DFT results

[HSE06 ΔSCF on r2SCAN geometries] amorphous multicomponent oxide with In, Ga and Zn cations in a mole ratio of 1:1:4, O atom (of those within 4 Å) whose 1s level changes most at interstitial H (charge -1) (remark: not checked against measurements; a learned potential made the glass; some sites include a lasting rearrangement of the glass; most sites probably have a lower form): intersite spread in the chemical shift of the O 1s photoelectron binding energy (1σ, 24 sites) = 0.51 eV
[PBEsol on rescaled r2SCAN geometries] Mo3Si in Pm-3n, boron hopping between interstitial positions (remark: not checked against measurements): 3D migration energy barrier E_m without zero-point correction = 0.34 eV, energy barrier to diffusion in 3D with zero-point vibrational energy from r2SCAN = 0.30 eV
[RPBE//rev-vdW-DF2] CH2CHCCH adsorbed on Rh(100) (remark: the same calculation in rev-vdW-DF2 missed its lab check): adsorbate binding energy (negative = attractive) = -2.74 eV, formation energy referenced to gas-phase CH4 and H2 = 4.38 eV
[DFT-r2SCAN] ZrO2 in P21/c, baddeleyite, a < b < c, β = 99°, uniaxial tensile stress along [010]: elastic strain energy per atom under a tensile strain of 11.2% = 111.8 meV per atom, elastic strain energy per atom under a tensile strain of 11.6% = 117.2 meV per atom, elastic strain energy per atom under a tensile strain of 11.9% = 122.4 meV per atom
[r2SCAN with HSE06 band edges] MgZn7Se8 in F-43m, interstitial C, an ordered alloy (remark: a lower state may be missing; such peaks were too low in GaN): emission maximum assuming radiative electron capture by a center of charge +1 = 1.07 eV
[ωB97X-D3(BJ)] product complex of the gas-phase abstraction WH2Cp2 + F → WHCp2 + HF, 2S+1 = 2: W-H internuclear distance for the bond broken in going from reactants to products = 2.54 angstrom, Mayer bond order for the tungsten–hydrogen bond that undergoes cleavage in the reaction = 0.07, distance between the F and H atoms that become bonded in the reaction = 0.96 angstrom, MBO(F–H) for the bond formed during the reaction = 0.89
[TASK] interface-adjacent In vacancy in the Al2O3/In0.5Ga0.5As(001) heterostructure with a cation-terminated In0.5Ga0.5As surface, 3.3 Å into the In0.5Ga0.5As from interface 2, the lower cation-terminated (001) face of In0.5Ga0.5As against Al2O3, at a site bonded to 4 As (remark: one site in one model; one charge is only metastable; the defect moves or rebonds away from this site; the same calculation in HSE06 missed its lab check): E(+2/+1) − E_V, with E_V of In0.5Ga0.5As = -0.59 eV
[r2SCAN+rVV10] anion-doped polar o-ZrO2 with 3.12% of the anion sites occupied by N and 1.56% of the O sites vacant as charge compensation, (111) film at +2% biaxial strain, Zr32O61N2 cell, lowest unconstrained path found for polarization reversal in 32 formula units: average volume per cation in the transition-state structure = 34.42 Å³, calculated band-gap energy (at the transition state) = 3.82 eV